Simulation summary

rocksaline MgMoN₂, hole carriers
functional: PBEsol on HSE06 bands
300 K drift mobility: 600 cm²/(V s)
density-of-states-weighted mobility at 300 K: 190 cm²/(V s)
carrier diffusion coefficient at 300 K: 16 cm²/s
transport lifetime τtr at 300 K: 150 fs
acoustic phonon contribution to resistivity (to the nearest 5%): 0.00
m*_cond(300 K): 0.43 m_e

c-boron phosphide, CB electrons
functional: PBEsol on HSE06 bands
remark: The power factor isn't converged with the carriers' mesh of wavevectors
300 K drift mobility: 2000 cm²/(V s)
density-of-states-weighted mobility at 300 K: 3000 cm²/(V s)
carrier diffusion coefficient at 300 K: 52 cm²/s
transport lifetime τtr at 300 K: 360 fs
acoustic phonon contribution to resistivity (to the nearest 5%): 85
m*_cond(300 K): 0.32 m_e

MgTe (F-43m), electrons
functional: PBEsol on HSE06 bands+SOC
300 K drift mobility: 460 cm²/(V s)
density-of-states-weighted mobility at 300 K: 36 cm²/(V s)
carrier diffusion coefficient at 300 K: 12 cm²/s
transport lifetime τtr at 300 K: 50 fs
acoustic phonon contribution to resistivity (to the nearest 5%): 5
m*_cond(300 K): 0.19 m_e

wurtzite zinc(II) selenide (P6₃mc), hole carriers
functional: PBEsol on HSE06 bands+SOC
carrier drift mobility in the a direction at 300 K: 78 cm²/(V s)
drift mobility along the c axis at 300 K: 42 cm²/(V s)